1. gas-phase formation of Zr(CH3)F3 and Al(CH3)2F from ZrF4 and Al(CH3)3 via ligand exchange: ωB97X-D3(BJ) distance between the newly bonded Zr and C atoms in the first product 2.20 Å, Mayer bond index for the Zr-C bond formed in the first product 1.02, Hirshfeld charge of Zr in the first product 0.96 e, r(Al–F) for the bond formed in the second product 1.67 Å, Al–F Mayer bond order in the second product (new bond) 1.06, Al Hirshfeld charge (product 2) 0.65 e
2. gaseous Zr(tBu)Cl3⁺, doublet, cation of: (tert-butyl)trichlorozirconium: ωB97X-D3(BJ) distance between the central Zr atom and a coordinating C atom 2.372 Å, minimum Zr–Cl distance between central atom and ligand 2.282 Å, longest centre–ligand distance r_max(Zr–Cl) 2.293 Å, C-Zr-Cl bond angle (min.) 103 °, maximum C-Zr-Cl angle 118 °, smallest Cl–Zr–Cl bond angle 109 °
3. gaseous ZrMeCl3, name: trichloro(methyl)zirconium: ωB97X-D3(BJ) interatomic distance d(Zr-C) 2.172 Å, distance between the central Zr atom and a coordinating Cl atom 2.326 Å, C-Zr-Cl bond angle (min.) 105 °, maximum C-Zr-Cl angle 106 °, θ(Cl–Zr–Cl) 113 °
4. gaseous ZrEt3: PBE0-D3(BJ) d_Zr-C (central atom-ligand bond) 2.199 Å, IAO atomic charge at the Zr center 1.08 e, atoms-in-molecules (AIM) charge of the central Zr atom 1.67 e
5. gaseous Zr(vinyl)4⁻, doublet, anion of: tetravinylzirconium: ωB97X-D3(BJ) distance between the central Zr atom and a coordinating C atom 2.254 Å, smallest C–Zr–C bond angle 109 °, largest C–Zr–C bond angle 110 °
6. gaseous Zr(CH2SiMe3)(NMe2)3: PBE0-D3(BJ) d_Zr-C (central atom-ligand bond) 2.268 Å, d_Zr-N (central atom-ligand bond) 2.033 Å, IAO atomic charge at the Zr center 1.37 e, atoms-in-molecules (AIM) charge of the central Zr atom 2.33 e